Calculated properties

| compound | space group | system | functional | remark | result | expt. |
|---|---|---|---|---|---|---|
| PdAuO2 | #194 | neutral palladium-on-gold antisite, 32-atom cell | rev-vdW-DF2 | - | N(E) within ~0.4 eV of EF 0.566 states/eV per atom | - |
| Ag2CuAlSe4 | I-4 | neutral Ag vacancy (site 1 of 2), 32-atom cell | LDA | - | N(E) within ~0.4 eV of EF 0.682 states/eV per atom | - |
| Mg2ZrSc5Ru4 | #139 | - | PET-MAD-S 1.6 (machine-learned potential) | - | heat of formation -0.53 eV/atom | - |
| CsGaBiH | #156 | neutral native hydrogen interstitial, 36-atom cell, from the pure elements | PBEsol | doubtful | E_form 0.62 eV | - |
| Tl2CrF6 | P-3m1 | - | CHGNet 0.3.0 (machine-learned potential) | without LO-TO splitting | highest-frequency Γ mode without LO–TO splitting 470 cm⁻¹ | - |
| FeNi2 | #63 | (001) surface, 5.2 Å film | HISS | - | computed E_gap 0.00 eV | - |
| Co2Cu5 | #71 | (100) surface, 6.1 Å film | PBEsol | - | computed E_gap 0.00 eV | - |
| MgHfAs2 | R3m | - | PET-OMAD-S (machine-learned potential) | - | Hill shear modulus 17.68 GPa; E_VRH 49.41 GPa; elastic modulus C11 126.9 GPa; elastic modulus C12 54.89 GPa; elastic modulus C13 60.66 GPa; elastic modulus C33 116.5 GPa | - |
| Ti2InN | #160 | neutral indium vacancy, 28-atom cell, from the pure elements | LDA | doubtful: it includes the strain energy of another functional's geometry | E_form 2.18 eV | - |
| MgRuO3 | #182 | - | r2SCAN | - | V/N 10.9 Å³/atom | - |
| GaAl2P3 | P3m1 | neutral P vacancy (next to 1 Al and 3 Ga), 24-atom cell, from the pure elements | r²SCAN+D3(BJ) | doubtful: it includes the strain energy of another functional's geometry | E_form 3.90 eV | - |
| ZnHgV2O7 | #5 | - | r2SCAN | doubtful: two programs disagree under PBEsol | reflectance at 589 nm 18.41 %; k at 193 nm 1.523 | - |
| Nb2MoS6 | - | two-dimensional crystal | SCAN | - | workfunction 6.25 eV | - |
| Pt2AuZn6 | #12 | (001) surface, 15.7 Å film | HSE12s | - | computed E_gap 0.00 eV | - |
| MnS2 | #6 | - | r²SCAN+rVV10 | - | N(E) within ~0.4 eV of EF 0.163 states/eV per atom; largest atomic spin magnetic moment 2.964 Bohr magnetons | MnS2 (Pa-3): ordered moment = 5 μB (for Mn, 4.2 K) |
| Cr3Au5 | Cmmm | - | SevenNet-l3i5 (machine-learned potential) | not the ground state; doubtful: it relaxed to a cell whose proportions differ from the given one's by over 8% | bulk modulus 128 GPa | - |